Calculated properties

Q: What does PBEsol give for the (001) surface plane of orthorhombic Ca3In2As4 (space group Pnnm, No. 58) (6.5-Å-thick slab)?
A: The mean distance to the nearest neighbour is 2.752 Å, the distance between the film's outermost nuclei is 4.766 Å and the shortest distance between two atoms is 2.625 Å.

Task: estimate the PBEsol result for the (101) surface plane of ThCr2Si2-type SrCo2P2 (10.6-Å-thick slab).
Answer: mean distance to the nearest neighbour 2.338 Å, distance between the film's outermost nuclei 9.613 Å and shortest distance between two atoms 2.100 Å